First-principles data

compound	case	functional	remark	log10 of the net rate per site in s⁻¹ at 150 °C, ignoring competing reactions	log10 of the net rate per site in s⁻¹ at 250 °C, ignoring competing reactions	log10 of the net rate per site in s⁻¹ at 350 °C, ignoring competing reactions	log10 of the net rate per site in s⁻¹ at 450 °C, ignoring competing reactions
hydroxylated m-HfO2(-111) (2.3 terminal OH/nm², 2.3 bridging OH/nm²)	reaction Ru(EtCp)2 → Ru(EtCp)* + EtCp* (Ru(EtCp)2 = bis(ethylcyclopentadienyl)ruthenium), lateral cell area 1.31 nm², under 10 Pa of gas	transition-state theory on HSE06-D3(BJ)//r²SCAN+rVV10	r2SCAN+rVV10 missed its lab check on sticking probabilities; the product can fall back, so it assumes a further step that takes 1 s; with estimated vibrations	-20.6	-18.8	-18.1	-17.5